Computed values

HISS+SOC gives a (0 1 0) slab of GaAl4As2Sb3 (space group Cm) (6.3 Å slab) an electron affinity (EA) of 4.77 eV.
r²SCAN gives NaBaHgBi (space group F-43m) a calculated lowest direct band-gap energy E_dir of 1.082 eV.